CaPd₇ (Fm3̄m)
functional: SG4
ΔH_f: -0.23 eV per atom

B19 MoRh (Pmma)
functional: HSE06
ΔH_f: -0.23 eV per atom

NbWC (P4/nmm)
functional: PBEsol
ΔH_f: -0.40 eV per atom

Hg₄S₂SeTe (Cm)
functional: MS0
remark: doubtful: it includes the strain energy of another functional's geometry
ΔH_f: -0.02 eV per atom

sodium azide (I4/mcm)
functional: PBEsol
ΔH_f: -0.13 eV per atom
experiment: NaN3 (R-3m): formation enthalpy = 21.7 kJ/mol (298.15 K)

Y₂Ni₂Sn (Immm)
functional: PBEsol
ΔH_f: -0.62 eV per atom

CaPdF₆ (Fm3̄m)
functional: PBEsol
ΔH_f: -2.30 eV per atom

Pd2PtTeS4Se (P1)
functional: optB88-vdW
ΔH_f: -0.38 eV per atom

MgTiIrAl (F4̄3m)
functional: RPA@r2SCAN
ΔH_f: -0.66 eV per atom

Ti₃Sn (P4/mmm)
functional: AM05
ΔH_f: -0.32 eV per atom

K₂GaO₂F (P3̄m1)
functional: RPA@r2SCAN
ΔH_f: -2.18 eV per atom

L21 HfPd₂Sn
functional: r2SCAN
ΔH_f: -0.71 eV per atom

SrPdCu4 (F-43m)
functional: WC
ΔH_f: -0.09 eV per atom

AgAuCuVTe₄ (P222)
functional: HSE06
ΔH_f: -0.29 eV per atom

SrLaAgS₃ (C2/m)
functional: PBEsol
ΔH_f: -1.66 eV per atom

BeCuGaTe₃ (Cm)
functional: HSE06
ΔH_f: -0.43 eV per atom

Mg₂ZrCu (I4/mmm)
functional: BLYP
ΔH_f: -0.13 eV per atom

LaYAuGe (Amm2)
functional: mBEEF
ΔH_f: -0.97 eV per atom

Zr₄PdAu (P4/mmm)
functional: r2SCAN
ΔH_f: -0.48 eV per atom

ZrAlSe (P4/nmm)
functional: PBEsol
ΔH_f: -0.91 eV per atom

Al2S2BrI (Pmm2)
functional: rVV10
ΔH_f: -1.16 eV per atom

YCo₂SiP (I4mm)
functional: PBEsol
ΔH_f: -1.05 eV per atom

BaAgGaSn₂ (I4̄m2)
functional: HSE06
remark: doubtful: it includes the strain energy of another functional's geometry
ΔH_f: -0.41 eV per atom

Cs₂SrZn₂Se₄ (C2/m)
functional: r2SCAN
ΔH_f: -1.41 eV per atom